Calculated properties

formula & space group & case & method & remark & m$_{e}$* [m_0] \\
\hline
monoclinic ordered Ge$_{0.25}$Si$_{0.75}$O$_{2}$ & C2/m, No. 12 & ε$_{biax}$ = -1% in the (100) plane & WC & - & 0.48 \\
ordered Hf$_{0.4}$Zr$_{0.2}$Ti$_{0.4}$S$_{2}$ & - & 2D sheet, in-plane uniaxial ε = -0.5%, ⊥ shortest lattice translation & GGA-PBEsol & doubtful & 0.45 \\
tetragonal CsPbI$_{3}$ & I4/mcm, No. 140 & uniaxial [100] strain of +1.2% & rSCAN & - & 0.19 \\
monoclinic ordered MoS$_{1.25}$Se$_{0.75}$ & Pm, No. 6 & +1.6% (001) biaxial strain, out-of-plane dimension fixed & GFN1-xTB (tight binding) & - & 0.81 \\
rhombohedral BiVC$_{2}$ & R3m, No. 160 & - & DFT-LDA & doubtful: the gap is so narrow that the bands may be inverted & 0.87 \\
LaLuO3 & P63/mmc & - & GGA-PBEsol & - & 0.43 \\
Hf3TiO8 & Pmm2 & - & SCAN & doubtful & 3.49 \\
monoclinic ScAl$_{3}$O$_{6}$ & Cm, No. 8 & - & r²SCAN & doubtful & 1.70 \\
orthorhombic HgPNI$_{2}$ & Amm2, No. 38 & under an applied pressure of 3 GPa & optB88-vdW & doubtful: the k-points may have missed a band edge, or a crossing of bands & 0.71 \\
TiSn2S6 & P-3m1 & - & PBE+D3(BJ) & - & 0.97 \\
α-GeTe & - & ε$_{biax}$ = +1.5% in the (0001) plane & GGA-PBE & doubtful & 0.18 \\
monoclinic GaAl$_{2}$PAs$_{2}$ & Cm, No. 8 & - & PBE+D3 & doubtful & 0.35 \\
trigonal ordered Ga$_{0.5}$Al$_{0.5}$As$_{0.5}$Sb$_{0.5}$ & P3m1, No. 156 & ε$_{biax}$ = +2% in the (0001) plane & rev-vdW-DF2 & doubtful: the gap is so narrow that the bands may be inverted & 0.17 \\
orthorhombic Sc$_{5}$InN$_{6}$ & Cmmm, No. 65 & - & r²SCAN & - & 0.31 \\
GaAlSb2 & Pmc21 & - & r2SCAN+D3(BJ) & - & 0.15 \\
orthorhombic Cd$_{3}$Mg$_{4}$O$_{7}$ & Imm2, No. 44 & uniaxial [010] strain of -0.5% & r²SCAN & - & 0.28 \\
orthorhombic Hf$_{3}$Si$_{3}$N$_{8}$ & Imm2, No. 44 & under an applied pressure of 16 GPa & r²SCAN & doubtful & 0.62 \\
monoclinic ordered W$_{0.5}$Mo$_{0.5}$Se$_{1.75}$Te$_{0.25}$ & Pm, No. 6 & - & PBE+D3(BJ) & - & 0.65 \\
monoclinic ordered W$_{0.5}$Mo$_{0.5}$S$_{0.75}$Se$_{1.25}$ & Cm, No. 8 & ε$_{biax}$ = -1% in the (100) plane & PBE+D3(BJ) & doubtful & 0.48 \\
rhombohedral Sc$_{3}$AlO$_{6}$ & R3, No. 146 & - & DFT-LDA & doubtful & 2.50 \\
monoclinic Hg$_{2}$ZnTe$_{3}$ & C2, No. 5 & ε$_{biax}$ = +1% in the (001) plane & GLLB-SC & doubtful & 0.32 \\
hexagonal BN & - & ε$_{biax}$ = -1.5% in the (0001) plane & r2SCAN+rVV10 & - & 0.54 \\
trigonal ordered WS$_{0.5}$Se$_{1.5}$ & P$\bar{3}$m1, No. 164 & - & DFT-LDA & - & 0.49 \\
LiAgTa2O6 & R3 & - & GGA-PBE & - & 0.93 \\
PbZnSeTe & R3m & - & GGA-PBEsol & - & 0.42 \\
rhombohedral ordered PbS$_{0.6}$Te$_{0.4}$ & R$\bar{3}$m, No. 166 & ε$_{biax}$ = +1.6% in the (0001) plane & GGA-PBE & - & 0.13 \\
tetragonal ordered Na$_{0.5}$Li$_{0.5}$I$_{3}$O$_{8}$ & P$\bar{4}$, No. 81 & +1.6% (100) biaxial strain, out-of-plane dimension fixed & GGA-PBE & doubtful & 1.28 \\
GeZrO4 & P-4m2 & - & GGA-PBEsol & - & 0.26 \\
orthorhombic Pb$_{2}$TiSnO$_{6}$ & Pmm2, No. 25 & at the lattice parameters of Pb$_{2}$ZrSnO$_{6}$ & GGA-PBE & - & 0.46 \\
HfZrS4 & P-3m1 & -0.8% uniaxial strain along [1-100] & DFT-LDA & doubtful & 0.52 \\
trigonal ZrSiC$_{2}$ & P3m1, No. 156 & - & r²SCAN & doubtful & 0.65 \\
Cs2PdI2F4 & C2/m & - & GGA-PBEsol & doubtful & 0.19 \\